Crystal & Case & Functional & Remark & Energy of segregation from the same kind of site in bulk RuAl to the most stable site (negative if bound) [eV] \\
\hline
N_i at the Σ5 (210)[001] STGB in RuAl (CsCl type) & 0.84 solute atoms per nm² & RPBE & not checked against measurements & -0.13 \\